Simulation summary

| compound | space group | method | theoretical band gap [eV] |
|---|---|---|---|
| Sm2ZnGa | P4/mmm, no. 123 | DFT-PBEsol | 0.00 |